{"formula": "RhCoZnSn", "sg": "No. 216", "xc": "DFT-PBEsol", "a-axis lattice constant [angstrom]": 6.065}